a rearranged form of bare monoclinic HfO2(001), after adsorbing 5.7 HBr per nm², 1.05 nm² cell by rev-vdW-DF2//r2SCAN+rVV10 (remark: a rebuilt layer, which a real surface needn't reach) -> shift of the vacuum level from the unmodified surface, relative to the potential deep in the slab 0.00 eV